| compound | symmetry | case | theory | result |
|---|---|---|---|---|
| As$_{3}$Ca$_{5}$H | P6$_{3}$/mcm | -1% biaxial strain in the (0001) plane | PBE | directionally averaged hole effective mass (harmonic mean) 0.185 m0; strain energy per atom 2.064 meV per atom; mean biaxial stress (tension positive) -1.388 GPa |
| alpha-H$_{2}$LiN | - | at 2 GPa | GLLB-SC | directionally averaged hole effective mass (harmonic mean) 5.035 m0 |